First-principles data

* CuRh2N2Cl2 in R3m, +0.75% biaxial strain in the (11-20) plane: PET-OMAD-S (machine-learned potential) ΔE vs. the undeformed cell 0.904 meV per atom, avg. in-plane stress (+ = tension) 1.389 GPa